Computed values

BiSbTe3 (space group R3m), at 8 GPa
functional: PBEsol
lattice constant a: 3.996 Å
lattice parameter c: 29.81 Å
crystallographic density D_x: 8.624 g/cm³
⟨d_NN⟩: 3.026 Å

O9 Re1 W2 (space group P-3m1), uniaxially strained by -3% along [11-20]
functional: LDA
lattice constant a: 5.332 Å
lattice parameter c: 6.632 Å
crystallographic density D_x: 7.236 g/cm³
⟨d_NN⟩: 1.872 Å
d_min(Re–first shell): 1.864 Å
longest Re–X distance (X = first-shell neighbor): 1.872 Å

La3FeAl2O9 (space group P4/mmm), +1.6% biaxial strain in the (001) plane
functional: PBEsol
lattice constant a: 3.833 Å
lattice parameter c: 11.26 Å
crystallographic density D_x: 6.730 g/cm³
⟨d_NN⟩: 2.049 Å
d_min(Al–first shell): 1.856 Å
longest Al–X distance (X = first-shell neighbor): 1.917 Å

Mo1 S4 Zr1 (space group P-6m2)
functional: PBE+D3(BJ)
lattice constant a: 3.335 Å
lattice parameter c: 12.00 Å
crystallographic density D_x: 4.532 g/cm³
⟨d_NN⟩: 2.483 Å

B4 Cr21 Tm5 (space group P6/mmm)
functional: PBE
lattice constant a: 5.106 Å
lattice parameter c: 17.98 Å

B2 N1 P1 (space group Cmm2), at 1 GPa
functional: r2SCAN+D3(BJ)
lattice constant a: 2.818 Å
length of lattice vector b: 7.038 Å
lattice parameter c: 5.013 Å
crystallographic density D_x: 2.225 g/cm³
⟨d_NN⟩: 1.555 Å
d_min(B–first shell): 1.451 Å

Li2InAs (space group P63/mmc), at 2 GPa
functional: PBEsol
lattice constant a: 4.661 Å
lattice parameter c: 8.663 Å
crystallographic density D_x: 4.149 g/cm³
⟨d_NN⟩: 2.763 Å

O8 Si3 Zr1 (space group P3), at 1.5 GPa
functional: r2SCAN
lattice constant a: 5.135 Å
lattice parameter c: 9.134 Å
crystallographic density D_x: 2.417 g/cm³
⟨d_NN⟩: 1.637 Å